Calculated properties

We ran r2SCAN+U on Cr3WO6 (#148) and found that its shear modulus of elasticity is 94 GPa and its Young's modulus E is 238 GPa.

We ran r2SCAN+rVV10 on MgZnGe2As4 (#82) and found that its shear modulus of elasticity is 35 GPa and its Young's modulus E is 89 GPa.